crystal	space group	system	method	remark	result
ordered InP₀.₅As₀.₅	Pm, monoclinic	-	DFT-PBEsol	-	a-axis length 7.332 Å; length of lattice vector b 4.230 Å; c 10.36 Å
HfSSe	P3m1, trigonal	nanosheet, 2L	DFT (LDA)	doubtful	ionization potential (IP) 6.10 eV
NbVO5	Cm	(010) surface, 3.7 Å film	DFT-PBEsol	-	surface energy per unit area 0.53 J/m2
Ba8HfZrO12	R-3	-	DFT-PBEsol	-	effective mass of electrons 5.91 m0